Simulation summary

GGA-PBEsol gives thallium at the gallium position (Tl$_\text{Ga}$) in BaCaZn$_2$Ga$_2$ (space group #164) (1 in 8) a density of states within about 0.4 eV of the Fermi energy of 0.518 states/eV per atom.
r²SCAN predicts that lutetium at a substitutional site (Lu$_\text{Sn}$) in α-Sn (3.12% Lu) has a density of states within about 0.4 eV of the Fermi energy of 0.203 states/eV per atom.
r2SCAN+SOC predicts that Mg3IrZn8 (space group P3m1) has a density of states within about 0.4 eV of the Fermi energy of 0.258 states/eV per atom.
DFT-LDA gives Ta$_2$WMoC$_4$ (space group #156) a density of states within about 0.4 eV of the Fermi energy of 0.491 states/eV per atom.
DFT-LDA gives AgCu$_2$Al$_4$ (space group #166) a density of states within about 0.4 eV of the Fermi energy of 0.287 states/eV per atom.
HISS gives a neutral Al vacancy (site 3 of 3) in La2AgCu3Al4 (space group P-4m2) (30-atom cell) a density of states within about 0.4 eV of the Fermi energy of 0.483 states/eV per atom.
r²SCAN predicts that a neutral Mo-on-V antisite in Ti2VMo5 (space group I4/mmm) (32-atom cell) has a density of states within about 0.4 eV of the Fermi energy of 0.961 states/eV per atom.
GGA-PBEsol predicts that ruthenium at the rhodium position (Ru$_\text{Rh}$) in Sc$_3$Rh$_2$In$_3$ (space group #189) (1 in 6) has a density of states within about 0.4 eV of the Fermi energy of 0.636 states/eV per atom.
HISS predicts that bromine at the tellurium position (Br$_\text{Te}$) (site 1 of 7) in TiMo$_3$STe$_7$ (space group #6) (1 in 14) has a density of states within about 0.4 eV of the Fermi energy of 0.352 states/eV per atom.
r²SCAN gives Ca$_2$Rh$_4$GaSn$_3$ (space group #21) a density of states within about 0.4 eV of the Fermi energy of 0.470 states/eV per atom.
r2SCAN+SOC predicts that Sn$_2$Si$_3$C$_2$Ge$_3$ (space group #119) (remark: doubtful: the average over energy may be far from the value at the Fermi level itself, and can even change the other way) has a density of states within about 0.4 eV of the Fermi energy of 0.093 states/eV per atom.
r²SCAN gives SrCaPd$_2$CuGe$_3$ (space group #1) a density of states within about 0.4 eV of the Fermi energy of 0.507 states/eV per atom and a ΔH$_{mix}$ relative to Ca$_2$Pd$_2$CuGe$_3$ (Amm2) and Sr$_2$Pd$_2$CuGe$_3$ (Amm2) of 6.228 meV per atom.